Simulation summary

PSeBr (R3m, #160) by r²SCAN+D3(BJ) => electron effective mass 0.49 m_e
Ca2CuAl7 (P4mm, #99) by DFT (PBEsol) => formation energy -0.25 eV/atom
LuCo2B2 (Fddd, #70) by SevenNet-l3i5 (machine-learned potential) => formation energy -0.59 eV/atom
La3Tl3SeS2Te3 (Cm, #8) by r2SCAN meta-GGA => calculated band gap 1.81 eV
SnBi4S7 (P-3m1) by DFT-LDA (remark: without LO-TO splitting) => highest zone-center phonon 265 cm-1
Sc3HfSn2C2 (P3m1, #156) by SevenNet-l3i5 (machine-learned potential) => elastic constant C44 54.11 GPa, Poisson's ratio (Hill average) 0.275, longitudinal speed of sound in a polycrystal 5.010 km/s, transverse speed of sound in a polycrystal 2.792 km/s, elastic Debye temperature 351.2 K
BaCdPt2O6 (Amm2, #38) by r2SCAN meta-GGA => volume 12.6 Å³/atom
MnCuZn6 (P4/mmm, #123), +2% (001) biaxial strain, out-of-plane dimension fixed by DFT (PBEsol) (remark: doubtful: it relaxed to a cell whose proportions differ from the given one's by over 8%) => magnetic moment 0.38 μB/atom
LaYZn2In2 (P-3m1, #164) by HSE06 hybrid DFT => density of states within about 0.2 eV of the Fermi level 0.442 states/eV per atom
TiZrB2 (Amm2, #38) by DFT (PBEsol) => density of states within about 0.2 eV of the Fermi level 0.716 states/eV per atom, mean Fermi velocity 3.117 10⁵ m/s, Drude plasma energy (mean over directions) 4.528 eV, resistivity times mean free path, ρλ (mean over directions) 9.461 10⁻¹⁶ Ω m²
Cd3Se2Te (P3m1, #156), +3% (0001) biaxial strain, out-of-plane dimension fixed by HSE06 hybrid DFT => mean distance to the nearest neighbour 2.731 Å, shortest distance from Cd to its first shell of neighbours 2.696 Å, longest distance from Cd to its first shell of neighbours 2.887 Å
K5InO2S (P4/mmm) by DFT (PBEsol) => bulk modulus 22 GPa
Ag5Al (P4/mmm, #123), at a pressure of 6 GPa by DFT (PBEsol) => density of states within about 0.2 eV of the Fermi level 0.278 states/eV per atom
Ba2BeN2 (I4/mmm), +0.75% uniaxial strain along [100] by r2SCAN meta-GGA => volume 20.5 Å³/atom
Ni2In3 (P-3m1) by PBEsol+DMFT => largest lasting moment of a d shell in the paramagnet 0.029 μB, largest instantaneous moment of a d shell 0.952 μB, mass enhancement of the quasiparticles 1.212
MoPt2Zn (P4/mmm, #123) by AM05 => volume 14.4 Å³/atom